DFT results

Task: estimate the ωB97X-D3(BJ) result for the oxidative addition PtCl₂(CO)(g) + HI(g) → PtHCl₂I(CO)(g) (remark: a species has a lower, rearranged form).
Answer: Pt Hirshfeld charge (product) 0.43 e

Task: estimate the ωB97X-D3(BJ) result for the gas-phase oxidative addition PtCl2(CO)2 + SiH2Cl2 → Pt(SiH2Cl)Cl3(CO)2.
Answer: Pt Hirshfeld charge (product) 0.39 e

Q: What does ωB97X-D3(BJ) give for the oxidative addition Pt(CH₃)₂(CO)(g) + H₂(g) → PtH₂(CH₃)₂(CO)(g) (remark: a species has a lower, rearranged form; a species is a high-lying triplet, not what would really form)?
A: The Pt Hirshfeld charge (product) is 0.31 e.

Task: estimate the ωB97X-D3(BJ) result for the oxidative addition PtCl₂(CO)(g) + SiH₂Cl₂(g) → Pt(SiH₂Cl)Cl₃(CO)(g) (remark: a species has a lower, rearranged form).
Answer: Pt Hirshfeld charge (product) 0.38 e